Computed values

Compound	Case	Method	Newly formed Zr–N bond distance in the final state [Å]
(0001) surface of β-Si₃N₄ covered with NH₂ (6.0 nm⁻²) and NH (6.0 nm⁻²)	reaction N-Zr(NMe2)3* + N2H4 → N-Zr(NMe2)2(NHNH2)* + HNMe2 (co-reactant's ligand exchange; following N-H* + Zr(NMe2)4 → N-Zr(NMe2)3* + HNMe2; the grafted Zr is bonded to one NH and one NH2 of the surface), cell area 1.50 nm²	r2SCAN+rVV10	2.16